DFT results

At the ωB97M-V//ωB97X-D3(BJ) level, the gas-phase dissociative ionization e⁻ + In(iPr)3 → In(iPr)2 + iPr⁺ + 2 e⁻ (remark: not checked against measurements) shows a thermochemical reaction threshold ΔE(0 K) of 9.47 eV.